{"compound": "Mn4Al5Cr3O16", "space_group": "P2", "method": "r2SCAN+U", "formation energy with respect to competing phases [meV/atom]": -1}
{"compound": "Al2Li12Si3", "space_group": "R-3m, No. 166", "method": "PBE", "atomic volume [Å³ per atom]": 15.0}
{"compound": "C14 ZrMn2", "space_group": "P63/mmc", "method": "BEEF-vdW", "remark": "the magnetic order is undecided", "max. atomic moment [Bohr magnetons]": 1.69, "magnetization [T]": 0.37, "Fermi-level spin polarization magnitude [%]": 20, "energy of the lowest non-ferromagnetic order relative to the ferromagnetic state [meV per magnetic atom]": -16}
{"compound": "rock-salt SnS", "space_group": "Fm-3m", "method": "PBE", "total magnetic moment per atom [μB per atom]": 0.00}
{"compound": "quadruple perovskite Mn4CdCu3O12", "method": "r2SCAN", "max. atomic moment [Bohr magnetons]": 2.42, "magnetization [T]": 0.57, "energy of the lowest non-ferromagnetic order relative to the ferromagnetic state [meV per magnetic atom]": 15}
{"compound": "tetragonal Ruddlesden-Popper Hf2Sr3O7", "space_group": "I4/mmm, No. 139", "method": "r2SCANh", "enthalpy of formation [eV atom⁻¹]": -3.52}
{"compound": "ZnPb2F6", "space_group": "Imm2, No. 44", "method": "HSE06", "atomic volume [Å³ per atom]": 14.8}
{"compound": "BaLiP7", "space_group": "R3m, No. 160", "method": "HSE06", "calculated bandgap energy [eV]": 2.10}
{"compound": "AuSc2Si2", "space_group": "I4/mmm, No. 139", "method": "PBE", "enthalpy of formation [eV atom⁻¹]": -0.23}
{"compound": "Be2CsH3Cl2", "space_group": "P321, No. 150", "method": "r2SCAN+rVV10", "enthalpy of formation [eV atom⁻¹]": -0.92}
{"compound": "Ca2CrCl6", "space_group": "C2", "method": "r2SCAN+U", "remark": "the magnetic order is undecided", "max. atomic moment [Bohr magnetons]": 3.47, "magnetization [T]": 0.15, "energy of the lowest non-ferromagnetic order relative to the ferromagnetic state [meV per magnetic atom]": 0.0}
{"compound": "ordered RuBr2.5Cl6.5", "space_group": "P1, No. 1", "method": "r2SCAN+rVV10", "remark": "the magnetic order is undecided", "max. atomic moment [Bohr magnetons]": 1.17, "magnetization [T]": 0.07, "energy of the lowest non-ferromagnetic order relative to the ferromagnetic state [meV per magnetic atom]": 0.0}
{"compound": "ZrCaTeO6", "space_group": "P321, No. 150", "method": "diffusion Monte Carlo on cohesion (with LDA's fixed nodes)", "cohesive energy E_coh from diffusion quantum Monte Carlo [eV atom⁻¹]": 5.35}
{"compound": "Cu2SrNaP2", "space_group": "P63/mmc, No. 194", "method": "r2SCAN", "atomic volume [Å³ per atom]": 19.8}
{"compound": "CrFe2CoO6", "space_group": "R3, No. 146", "method": "r2SCAN+U", "enthalpy of formation [eV atom⁻¹]": -1.71}
{"compound": "ThOTe", "space_group": "P4/nmm, No. 129", "method": "r2SCAN+rVV10", "density [g/cc]": 9.58, "formation energy with respect to competing phases [meV/atom]": -97, "cohesive energy [eV atom⁻¹]": 6.84, "experimental value": "density = 9.72 g/cm³ (PbFCl type, X-ray density, X-ray diffraction)"}